Computed values

MgZn [Cmmm] / r²SCAN+D3(BJ) / computed bandgap: 0.0 eV; vs lab value: MgZn (phase not stated): band gap 0 eV (metallic, no gap)
monoclinic Au2RbCs3As2 [Pm, #6], keeping the Cs3RbAu2Sb2 lattice / HSE06 / computed bandgap: 1.1 eV
Ti6HfAl [P-6m2], +0.5% biaxial strain in the (0001) plane / mBEEF / computed bandgap: 0.0 eV
HfW2NbSi4 [Pmm2] / MS1 / computed bandgap: 0.0 eV
tetragonal B2PAs [P-4m2, #115], under an applied pressure of 8 GPa / LDA / computed bandgap: 0.9 eV
monoclinic Zn5Se3STe [Cm, #8] / DD-r²SCANH / computed bandgap: 2.5 eV
monoclinic Hf3Se4Te2 [C2/m, #12], biaxial ε_∥ = -1.5%, (100) plane / rVV10 / computed bandgap: 0.0 eV
tetragonal PtPdRh8 [P4/m, #83] / HSE06 / computed bandgap: 0.0 eV
tetragonal Ga3Ti4Y4Ge [I4mm, #107], keeping the Y4Ti4Si3Ge lattice / HSE03 / computed bandgap: 0.0 eV
cubic Mo2W [Fd-3m, #227] / r²SCAN / computed bandgap: 0.0 eV
monoclinic Zn3PbTeSe3 [Pm, #6] / HSE06 / computed bandgap: 1.7 eV
monoclinic LuB [P21/m, #11] / MS-PBEl / computed bandgap: 0.0 eV